First-principles data

compound, space group, system, method, result
SrZnO2, R-3m, "N substituting for O, 1 of 14 replaced", DFT (PBEsol), cell spin magnetic moment 1 μB
Sb6SeTe8, C2/m, "atomically thin sheet, thickness of 2 layers", rev-vdW-DF2, VBM depth below vacuum 4.93 eV
PdGeS3, -, "Au substituting for Pd in a sheet, 1 of 4 replaced", HSE03, calculated HOMO-LUMO energy gap ΔEHL 0.000 eV
TiNbVSn, F-43m, "(110) slab, 9.1 Å thick film", DFT (PBEsol), vacuum work function 4.44 eV